First-principles data

crystal & symmetry & case & method & mean width of the phonons, as a share of their frequency, at 300 K by the Boltzmann equation in a learned potential [%] \\
\hline
caesium hafnium chloride & Fm$\bar{3}$m & temperature: 300 & Boltzmann equation in PET-MAD, on a structure that the potential relaxed and DFT didn't & 11.3 \\
LiGeBO4 & Pnma & temperature: 300 & Boltzmann equation in PET-MAD, on a structure that the potential relaxed and DFT didn't & 9.6 \\